First-principles data

We ran r²SCAN on an O atom (bonded to 2 In and 1 Ga; 2.54 Å from the defect) at interstitial H (charge +1; as a hydroxyl; nearest metals In at 2.6 Å, In at 2.7 Å, Ga at 3.0 Å, Ga at 3.0 Å and Zn at 3.4 Å) in amorphous InGaZnO4 (remark: such values missed their lab check; a learned potential made the glass) and found that its ¹⁷O C_Q is 4.32 MHz and its asymmetry parameter of the nuclear quadrupole interaction is 0.58.